First-principles data

compound  space group  theory  remark  result
LaInPO  R-3m, rhombohedral  r2SCAN with spin–orbit coupling  -  undoped conductivity over relaxation time (a, 900 K) 9.9e-05 ×10¹⁸ per Ω m s; undoped conductivity over relaxation time (c, 900 K) 7e-05 ×10¹⁸ per Ω m s
Ca3Al2As4  C2/c, monoclinic  HSE06 with spin–orbit coupling  -  undoped conductivity over relaxation time (900 K) 0.00016 ×10¹⁸ per Ω m s
YNiSb  F-43m, cubic  r2SCAN with spin–orbit coupling  The undoped crystal's own electrons and holes change the coefficient by 10 μV/K or more up to 10¹⁹ per cm³ at 600 K and up to 10²⁰ at 900 K, and the second set's often at heavier doping and lower temperature too. Those values hang on the gap, and on giving electrons and holes the same relaxation time. HSE06 gives these bands a gap of 0.39 eV  undoped conductivity over relaxation time (300 K) 0.0042 ×10¹⁸ per Ω m s; undoped conductivity over relaxation time (600 K) 0.38 ×10¹⁸ per Ω m s; undoped conductivity over relaxation time (900 K) 2.1 ×10¹⁸ per Ω m s
wurtzite BP  -  r2SCAN with spin–orbit coupling  -  undoped conductivity over relaxation time (600 K) 5e-05 ×10¹⁸ per Ω m s; undoped conductivity over relaxation time (900 K) 0.0049 ×10¹⁸ per Ω m s